{"compound": "orthorhombic RuSc2B2", "space_group": "No. 65", "method": "r2SCAN meta-GGA", "bulk modulus B [GPa]": 169}
{"compound": "rhombohedral ZnSi2Se", "space_group": "No. 160", "method": "r2SCAN meta-GGA", "electronic part of the relative permittivity at the r²SCAN level": 9.63}
{"compound": "tetragonal CuGdO2", "space_group": "No. 141", "method": "r2SCAN meta-GGA", "modulus of rigidity (G) [GPa]": 48, "elastic modulus (E) [GPa]": 125}
{"compound": "hexagonal ScY2CS2", "space_group": "No. 194", "method": "GGA-PBEsol", "remark": "the magnetic order is undecided", "magnetic moment [μ_B/atom]": 0.03}
{"compound": "tetragonal Al2MgTe4", "space_group": "No. 82", "method": "r2SCAN+rVV10", "modulus of rigidity (G) [GPa]": 17, "elastic modulus (E) [GPa]": 44}
{"compound": "HgZnSi2As4", "space_group": "I-42m", "system": "(102) surface", "method": "r2SCAN meta-GGA", "γ_surf [J/m^2]": 0.51}
{"compound": "orthorhombic WAlO4", "space_group": "No. 31", "system": "(111) facet", "method": "r2SCAN+U", "remark": "perhaps lowered by a distortion", "γ_surf [J/m^2]": 1.52}
{"compound": "monoclinic Li5SbO5", "space_group": "No. 12", "method": "r2SCAN meta-GGA", "CB to CB+1 separation ΔE at the CBM k-point [eV]": 2.21, "smallest separation ΔE_min to the next band for near-edge hole states [eV]": 0.01, "smallest principal effective mass of holes [m_0]": 0.88, "effective hole mass mh* along the direction of largest mass [m_0]": 4.34, "energy separation between the VBM and the opposite-spin valence band edge [eV]": 0.00, "energy separation between the highest and second-highest valence bands at the VBM k-point [eV]": 0.84}